Computed values

As1 Be1 Ge1 P1 (space group R3m, rhombohedral) by PBEsol → cell volume per atom 18.5 Å^3/atom